Simulation summary

Measurements on unstrained AlMn (τ, P4/mmm) find an ordered moment of 1.94 μB (for Mn). We ran DFT-r2SCAN on AlMn (space group Pm3̄m) (ε_biax = +1.6% in the (110) plane) and found that its DOS near E_F (about ±0.2 eV) is 0.505 states/eV per atom, its Fermi-surface average of v_F is 5.490 10⁵ m/s, its spin polarization near the Fermi level is -45.22 %, its maximum local spin moment is 3.466 μ_B, its strain energy per atom is 5.802 meV atom⁻¹ and its mean in-plane normal stress in the tension-positive convention is 4.092 GPa. We ran DFT-PBEsol on Eu₄MgSe₂Te₃ (space group R3m) and found that its DOS near E_F (about ±0.2 eV) is 1.565 states/eV per atom, its spin polarization near the Fermi level is 95.82 % and its maximum local spin moment is 6.835 μ_B. We ran DFT (LDA) on Al₂AsIn₂N₂P (space group Pmm2) (ε_biax = +2% in the (100) plane) and found that its DOS near E_F (about ±0.2 eV) is 0.154 states/eV per atom, its strain energy per atom is 6.144 meV atom⁻¹ and its mean in-plane normal stress in the tension-positive convention is 2.951 GPa. When CsCl-type LuPd (space group Pm-3m) is calculated with WC, the DOS near E_F (about ±0.2 eV) is 0.537 states/eV per atom and the Fermi-surface average of v_F is 8.025 10⁵ m/s. When CaF2-type NiSi₂ (ε_biax = +2.25% in the (110) plane) is calculated with TPSS, the DOS near E_F (about ±0.2 eV) is 0.318 states/eV per atom, the Fermi-surface average of v_F is 6.369 10⁵ m/s, the strain energy per atom is 8.920 meV atom⁻¹ and the mean in-plane normal stress in the tension-positive convention is 4.938 GPa. We ran mBEEF on W4Mo (space group Fmmm) (+2.4% uniaxial strain along [010]) and found that its DOS near E_F (about ±0.2 eV) is 0.489 states/eV per atom. We ran DFT-r2SCAN on Zr3NiO (space group Cmcm) (+2% biaxial strain in the (001) plane, other dimensions held) and found that its DOS near E_F (about ±0.2 eV) is 0.703 states/eV per atom, its strain energy per atom is 14.64 meV atom⁻¹ and its mean in-plane normal stress in the tension-positive convention is 6.974 GPa. When MoRuV₂ (space group Fm3̄m) is calculated with DFT-r2SCAN, the DOS near E_F (about ±0.2 eV) is 0.462 states/eV per atom, the G_H is 122.8 GPa, the aggregate Young's modulus Y (VRH) is 318.1 GPa, the stiffness matrix element C11 is 495.3 GPa, the stiffness matrix element C12 is 140.5 GPa and the stiffness matrix element C44 is 95.66 GPa. When AuCoCu (space group P3m1) (ε_biax = +1% in the (112̄0) plane) is calculated with HISS, the DOS near E_F (about ±0.2 eV) is 0.234 states/eV per atom, the spin polarization near the Fermi level is -9.18 %, the maximum local spin moment is 2.004 μ_B, the strain energy per atom is -2.963 meV atom⁻¹ and the mean in-plane normal stress in the tension-positive convention is 2.823 GPa. We ran r2SCAN+rVV10 on TaGe2 (space group Fddd) and found that its DOS near E_F (about ±0.2 eV) is 0.305 states/eV per atom. We ran BEEF-vdW on Ga₃Ge₂NiSc₃ (space group P6̄2m) and found that its DOS near E_F (about ±0.2 eV) is 0.565 states/eV per atom. We ran WC on NiPdSn₄ (space group P4/mmm) (in the PdAuSn₄ lattice) and found that its DOS near E_F (about ±0.2 eV) is 0.514 states/eV per atom. When NZr₂ (space group I4₁/amd) (ε_biax = +4.5% in the (001) plane) is calculated with r2SCAN+SOC, the DOS near E_F (about ±0.2 eV) is 0.549 states/eV per atom, the strain energy per atom is 63.78 meV atom⁻¹ and the mean in-plane normal stress in the tension-positive convention is 12.12 GPa. When Cu₃Zn (space group I4/mmm) is calculated with LDA (VWN), the DOS near E_F (about ±0.2 eV) is 0.287 states/eV per atom and the Fermi-surface average of v_F is 11.43 10⁵ m/s. When Al₃Rh (space group Pmmn) is calculated with DFT (LDA), the DOS near E_F (about ±0.2 eV) is 0.117 states/eV per atom. We ran DFT-PBEsol on Cs₂Mg₄SSe₃ (space group Amm2) and found that its DOS near E_F (about ±0.2 eV) is 0.485 states/eV per atom.